First-principles data

We ran r2SCAN+rVV10 on PaHSeCl (No. 160) and found that its theoretical band-gap energy (incl. SOC) is 0.00 eV. When K2LaPaTe4 (P2/m) is calculated with r2SCAN+rVV10, the E_f is -1.43 eV per atom. When Y2ScAg3 (P4/mmm) is calculated with r2SCAN, the average QTAIM atomic volume of Y is 17.1 Å^3, the average QTAIM atomic volume of Sc is 12.4 Å^3 and the average QTAIM atomic volume of Ag is 29.4 Å^3. When ZrV8W3 (No. 156) is calculated with r2SCAN, the compression modulus is 219 GPa.